Calculated properties

At the r²SCAN+rVV10 level, ordered Ta0.5Nb0.5 in Fd-3m, cubic shows a formation enthalpy of 0.0 eV per atom.
According to BEEF-vdW, GaAl2InAs2PSb in Pm has a formation enthalpy of -0.3 eV per atom.